GeO₂/Ge(001) (model 2), O atom (bonded to 2 Ge at 1.74 to 1.75 Å with an angle of 142°; 5.0 Å into the amorphous GeO2 from the interface) in a stack by HSE06 ΔSCF (remark: atoms' shifts narrowly missed their lab check; one small model of the interface) → O 1s binding energy shift relative to the average inside the amorphous GeO₂ -0.11 eV